Within MACE-MPA-0 (machine-learned potential), SrMgPdZn (R3m, No. 160) is found to have a lowest optical phonon frequency at Γ (imaginary shown as negative) of 67.47 cm-1.
Within PET-OMAD-S (machine-learned potential), Ag2MgGeS2Se2 (Fmm2) is found to have a lowest optical phonon frequency at Γ (imaginary shown as negative) of 31.19 cm-1.
Sc₃In₂GaN₆ (P3m1, No. 156) was studied in PET-MAD-S 1.6 (machine-learned potential), where its lowest optical phonon frequency at Γ (imaginary shown as negative) equals 58.37 cm-1, its lattice thermal conductivity at 300 K, averaged over x, y and z equals 29.05 W m-1 K-1, its 300 K lattice thermal conductivity (LTC) transverse to the c axis equals 36.16 W m-1 K-1, its c-axis component of the lattice thermal conductivity tensor at 300 K equals 14.84 W m-1 K-1 and its orientation-averaged phonon thermal conductivity at 300 K for isotopically pure material equals 29.23 W m-1 K-1.
Within PET-MAD-S 1.6 (machine-learned potential), Cd₄S₃Se (Pmm2, No. 25) is found to have a lowest optical phonon frequency at Γ (imaginary shown as negative) of 38.42 cm-1, a lattice thermal conductivity at 300 K, averaged over x, y and z of 7.802 W m-1 K-1 and an orientation-averaged phonon thermal conductivity at 300 K for isotopically pure material of 8.003 W m-1 K-1.
SiBr₂Cl (C2/m, No. 12) (at 0.5 GPa) was studied in MACE-MPA-0+D3(BJ) (machine-learned potential), where its lowest optical phonon frequency at Γ (imaginary shown as negative) equals 29.00 cm-1.
cubic BaMoO₃ (+0.5% uniaxial strain along [001]) was studied in PET-OMat-S (machine-learned potential), where its lowest optical phonon frequency at Γ (imaginary shown as negative) equals 125.5 cm-1.
pyrite-type ZnO₂ (+1% biaxial strain in the (001) plane) was studied in AM05, where its lowest optical phonon frequency at Γ (imaginary shown as negative) equals 112.9 cm-1.
Within PET-MAD-S 1.6+D3(BJ) (machine-learned potential), GeSi4C5 (I-4m2) is found to have a lowest optical phonon frequency at Γ (imaginary shown as negative) of 186.6 cm-1, a lattice thermal conductivity at 300 K, averaged over x, y and z of 222.8 W m-1 K-1, a 300 K lattice thermal conductivity (LTC) transverse to the c axis of 269.3 W m-1 K-1 and an orientation-averaged phonon thermal conductivity at 300 K for isotopically pure material of 281.4 W m-1 K-1.
Within PET-OMat-S (machine-learned potential), Ta₂ZrN₃ (P6̄2c, No. 190) is found to have a lowest optical phonon frequency at Γ (imaginary shown as negative) of 148.9 cm-1.
Within DFT-PBEsol, HfV₄Mo₃ (P4/mmm, No. 123) is found to have a lowest optical phonon frequency at Γ (imaginary shown as negative) of 108.2 cm-1, a phonon-limited basal-plane resistivity at 300 K of 25.07 μΩ-cm, a phonon-limited resistivity along the c axis at 300 K of 26.41 μΩ-cm, an EPC constant λ of 1.033 and an electronic mean free path ℓ at 300 K of 2.634 nm.
Within HSEsol+SOC, chalcopyrite ZnGeP2 (I-42d) (-1% biaxial strain in the (110) plane) is found to have a lowest optical phonon frequency at Γ (imaginary shown as negative) of 98.22 cm-1.
Within PET-OMat-S (machine-learned potential), Ga2Al5As2Sb5 (R3m) is found to have a lowest optical phonon frequency at Γ (imaginary shown as negative) of 29.13 cm-1.
MgNb₂O₅ (Cmcm, No. 63) was studied in DFT-PBEsol, where its lowest optical phonon frequency at Γ (imaginary shown as negative) equals -60.04 cm-1.
Within PET-MAD-S 1.6 (machine-learned potential), Hf₂Ti₄CN₅ (P3m1, No. 156) is found to have a lowest optical phonon frequency at Γ (imaginary shown as negative) of 88.21 cm-1.
Rh₄Ni (I4/m, No. 87) (at 10 GPa) was studied in hybrid DFT (HSE06), where its lowest optical phonon frequency at Γ (imaginary shown as negative) equals 146.2 cm-1.
Be3ZnSeTe3 (Pm) (+1% biaxial strain in the (100) plane) was studied in DFT-PBEsol, where its lowest optical phonon frequency at Γ (imaginary shown as negative) equals 54.09 cm-1.
Within DFT (r2SCAN), NaAgAl2S4 (I-4) (+2% biaxial strain in the (001) plane, other dimensions held) is found to have a lowest optical phonon frequency at Γ (imaginary shown as negative) of 56.37 cm-1.
CdZn4SeTe4 (R3m) (-2.4% biaxial strain in the (10-10) plane) was studied in DFT-PBEsol, where its lowest optical phonon frequency at Γ (imaginary shown as negative) equals 22.49 cm-1.
Within DFT-PBEsol, MgPt₂Ni (Cmmm, No. 65) (+4.5% shear strain between [010] and [100]) is found to have a lowest optical phonon frequency at Γ (imaginary shown as negative) of 66.21 cm-1.
CdAl₂S₄ (P4̄2m, No. 111) was studied in MACE-MPA-0 (machine-learned potential), where its lowest optical phonon frequency at Γ (imaginary shown as negative) equals 74.88 cm-1.
Within DFT-PBEsol, h-TiAl₂ (+2.25% shear strain between [100] and [001]) is found to have a lowest optical phonon frequency at Γ (imaginary shown as negative) of 219.1 cm-1.
Ba₂AgAs (R3m, No. 160) was studied in PET-OMat-S (machine-learned potential), where its lowest optical phonon frequency at Γ (imaginary shown as negative) equals 47.63 cm-1.
Within DFT-PBEsol, Ti3SnO8 (P-43m) is found to have a lowest optical phonon frequency at Γ (imaginary shown as negative) of -199.4 cm-1.
Ag4SnSb (P4/mmm) (+1.5% biaxial strain in the (110) plane, other dimensions held) was studied in DFT (r2SCAN), where its lowest optical phonon frequency at Γ (imaginary shown as negative) equals 35.62 cm-1.